Crystal; System; Theory; Remark; E_seg^FS, interstitial solute from bulk CuAl2 to the CuAl2 fracture surface (negative = bound) [eV]
interstitial F at the coincidence interface of Al-terminated θ-CuAl2(001) with TiN(001); one solute per 0.72 nm² of interface, lattice-matched at 1:4 surface cells with a 0° twist, mismatch strain of 0.3% and 0.3% taken up by TiN; DFT-r2SCAN; "not checked against measurements; an idealized interface, with no sites tried inside the TiN"; -1.38